Calculated properties

compound & space group & system & functional & valence band maximum below the vacuum level [eV] \\
\hline
Hf4PtS8Se2 & Cm & sheet, 1 layer & PBE+D3(BJ) & 5.8 \\